Calculated properties

Task: estimate the HSE06@PBE result for a 2D form of ordered GaTe0.5Se0.5 (P63mc) (layer number N = 1) (remark: doubtful).
Answer: electron affinity 3.8 eV

Task: estimate the PBE+D3(BJ) result for a 2D form of ordered In0.5Ga0.5Se (R3m) (2-layer) (remark: doubtful).
Answer: electron affinity 4.7 eV

Task: estimate the HSE06@PBE result for a (10-10)-oriented wurtzite zinc monoxide surface (P63mc) (film 5.6 angstroms in thickness).
Answer: electron affinity 4.4 eV
As measured, the (10-10) surface of ZnO (P63mc) has an electron affinity of 4.6 eV (single crystal, (10-10) face, sputtered and annealed, extrapolated to time zero after annealing, ARUPS).

Task: estimate the HSE06@PBE result for a (110)-oriented surface of rubidium indium sulfide RbInS2 (I-42d) (film 7.8 angstroms in thickness).
Answer: electron affinity 2.5 eV

Q: What does HSE06@PBE give for a (110)-oriented zinc-blende Si0.5Ge0.5 surface (F-43m) (hydrogen-terminated film, 15.7 Å thick)?
A: The electron affinity is 3.3 eV.

Q: What does PBE0@PBE give for a (100)-oriented surface of aluminum gallium phosphide AlGa2P3 (Cmc21) (film 5.8 angstroms in thickness)?
A: The electron affinity is 3.9 eV.

Task: estimate the PBE result for a (010)-oriented ordered Zr0.5Hf0.5O2 surface (Pmmn) (film 3.5 angstroms in thickness).
Answer: electron affinity 2.6 eV

Q: What does LDA give for a (11-20)-oriented ordered Sc0.75In0.25N surface (R-3m) (film 6.5 angstroms in thickness)?
A: The electron affinity is 3.2 eV.